First-principles data

A neutral N self-interstitial in orthorhombic GaN8Sc5Y2 (space group C222) (32 atoms per supercell) was studied in r2SCAN (remark: doubtful: the result may have an error that comes from the set-up or the analysis), where its highest spin moment of any atom equals 0.222 Bohr magnetons. Within r2SCAN-L, B8 aluminum phosphide is found to have a density of electronic states g(E) within roughly 0.4 eV on either side of the Fermi level of 0.178 states/eV per atom. A Mn atom occupying a Ti lattice site in tetragonal Mg2TiO4 (magnesium orthotitanate) (space group P4122) (1 in every 4 substituted) was studied in r2SCAN, where its energy of substitution equals 3.89 eV. Within r2SCAN+rVV10, the (110) orthorhombic Ag2GeHgSe2Te2 surface (space group Fmm2) (slab thickness = 9.2 Å) is found to have a surface energy of 0.40 J m⁻².